First-principles data

Ga$_{2}$InSc$_{6}$S$_{3}$ (space group No. 12) by MACE-MPA-0 (machine-learned potential) -> shear sound speed (polycrystalline) 3.242 km s⁻¹, θ$_{D}$ from elastic constants 396.5 K
ordered Al$_{0.5}$In$_{0.5}$VO$_{4}$ (space group No. 12) by r²SCAN -> shear sound speed (polycrystalline) 3.720 km s⁻¹, θ$_{D}$ from elastic constants 536.1 K
PbAg$_{2}$SiS$_{2}$Se$_{2}$ (space group No. 42) by PBEsol -> shear sound speed (polycrystalline) 1.536 km s⁻¹, θ$_{D}$ from elastic constants 178.8 K
MnFe (space group P4/mmm) by PET-OMAD-S (machine-learned potential) -> shear sound speed (polycrystalline) 4.117 km s⁻¹, θ$_{D}$ from elastic constants 631.2 K
ZnCd$_{5}$S$_{4}$Te$_{2}$ (space group No. 8) by PBEsol -> shear sound speed (polycrystalline) 1.812 km s⁻¹, θ$_{D}$ from elastic constants 203.3 K
Al$_{2}$S$_{2}$Se (space group No. 71) by rev-vdW-DF2 -> shear sound speed (polycrystalline) 3.744 km s⁻¹, θ$_{D}$ from elastic constants 457.9 K
Ni$_{4}$AuPdRh$_{2}$Ge$_{4}$ (space group No. 107) by MACE-MPA-0 (machine-learned potential) -> shear sound speed (polycrystalline) 1.804 km s⁻¹, θ$_{D}$ from elastic constants 253.4 K
HfLu$_{2}$O$_{5}$ (space group No. 63) by PBEsol -> shear sound speed (polycrystalline) 2.568 km s⁻¹, θ$_{D}$ from elastic constants 350.8 K
ordered Al$_{0.5}$In$_{0.5}$Sc (space group No. 47) by HSE06 -> shear sound speed (polycrystalline) 3.417 km s⁻¹, θ$_{D}$ from elastic constants 408.7 K
Cu$_{2}$Mg$_{2}$Eu$_{3}$P$_{4}$ (space group No. 164) by PBEsol -> shear sound speed (polycrystalline) 2.980 km s⁻¹, θ$_{D}$ from elastic constants 363.4 K
Sr$_{3}$BaSbBr$_{5}$ (space group No. 44) by PBEsol -> shear sound speed (polycrystalline) 1.725 km s⁻¹, θ$_{D}$ from elastic constants 173.0 K
Al$_{2}$ScCu$_{3}$O$_{6}$ (space group No. 12) by PBEsol -> shear sound speed (polycrystalline) 3.685 km s⁻¹, θ$_{D}$ from elastic constants 556.5 K
Ga$_{2}$Cd$_{2}$AgCuSe$_{6}$ (space group No. 1) by PBEsol -> shear sound speed (polycrystalline) 1.844 km s⁻¹, θ$_{D}$ from elastic constants 212.4 K
SnCdCu$_{2}$Te$_{3}$S (space group No. 8) by PET-OMat-S (machine-learned potential) -> shear sound speed (polycrystalline) 1.836 km s⁻¹, θ$_{D}$ from elastic constants 200.5 K
Cd3ZnTeS3 (space group Pmm2) by PBEsol -> shear sound speed (polycrystalline) 1.934 km s⁻¹, θ$_{D}$ from elastic constants 220.4 K
HfGeSi$_{2}$O$_{8}$ (space group No. 71) by PBEsol -> shear sound speed (polycrystalline) 4.612 km s⁻¹, θ$_{D}$ from elastic constants 723.2 K
SnPbMg$_{2}$Te$_{4}$ (space group No. 25) by PBEsol -> shear sound speed (polycrystalline) 2.034 km s⁻¹, θ$_{D}$ from elastic constants 218.7 K
SrZn2Ga (space group R-3m) by HSE06 -> shear sound speed (polycrystalline) 2.010 km s⁻¹, θ$_{D}$ from elastic constants 232.5 K
Ba2PbF6 (space group Immm) by PBEsol -> shear sound speed (polycrystalline) 2.039 km s⁻¹, θ$_{D}$ from elastic constants 257.4 K
SnAl$_{5}$Fe$_{4}$Mn$_{2}$ (space group No. 44) by MACE-MPA-0 (machine-learned potential) -> shear sound speed (polycrystalline) 3.144 km s⁻¹, θ$_{D}$ from elastic constants 417.1 K
InCuSi$_{2}$O$_{6}$ (space group No. 155) by PBEsol -> shear sound speed (polycrystalline) 3.925 km s⁻¹, θ$_{D}$ from elastic constants 634.5 K
BiBaSbO$_{6}$ (space group No. 149) by PET-OMat-S (machine-learned potential) -> shear sound speed (polycrystalline) 2.424 km s⁻¹, θ$_{D}$ from elastic constants 311.3 K
ordered Sn$_{0.2}$Ge$_{0.4}$Si$_{0.4}$ (space group No. 44) by PBEsol -> shear sound speed (polycrystalline) 3.138 km s⁻¹, θ$_{D}$ from elastic constants 360.4 K
Li$_{4}$Cs$_{2}$Br$_{5}$Cl (space group No. 121) by PET-OMAD-S (machine-learned potential) -> shear sound speed (polycrystalline) 1.528 km s⁻¹, θ$_{D}$ from elastic constants 167.3 K